isolated system of one neutral arsenic atom and one neutral technetium atom, lowest-energy state found, with respect to the isolated atoms by scalar-relativistic PBE0 (remark: not checked against measurements) => interaction energy (0.3 Å apart) 8908.1 eV, interaction energy (0.35 Å apart) 5956.4 eV, interaction energy (0.4 Å apart) 4137.2 eV, interaction energy (0.45 Å apart) 2995.9 eV, interaction energy (0.5 Å apart) 2171.4 eV, interaction energy (0.6 Å apart) 1143.5 eV
isolated system of one neutral germanium atom and one neutral indium atom, lowest-energy state found, with respect to the isolated atoms by scalar-relativistic ωB97M-V (remark: not checked against measurements) => interaction energy (0.3 Å apart) 9584.1 eV, interaction energy (0.35 Å apart) 6433.9 eV, interaction energy (0.4 Å apart) 4534.1 eV, interaction energy (0.5 Å apart) 2296.4 eV, interaction energy (0.6 Å apart) 1252.4 eV, interaction energy (0.7 Å apart) 743.4 eV
isolated system of one neutral manganese atom and one neutral copper atom, lowest-energy state found, with respect to the isolated atoms by scalar-relativistic CCSD(T) (remark: not checked against measurements) => interaction energy (0.25 Å apart) 7805.7 eV, interaction energy (0.35 Å apart) 3444.3 eV, interaction energy (0.4 Å apart) 2435.1 eV, interaction energy (0.45 Å apart) 1674.3 eV, interaction energy (0.6 Å apart) 607.4 eV, interaction energy (0.7 Å apart) 340.8 eV
isolated system of one neutral tellurium atom and one neutral lutetium atom, lowest-energy state found, with respect to the isolated atoms by scalar-relativistic MP2 (remark: not checked against measurements) => interaction energy (1.2 Å apart) 121.2 eV, interaction energy (1.3 Å apart) 80.50 eV, interaction energy (1.4 Å apart) 53.49 eV, interaction energy (1.5 Å apart) 35.72 eV, interaction energy (1.6 Å apart) 23.35 eV, interaction energy (1.8 Å apart) 8.387 eV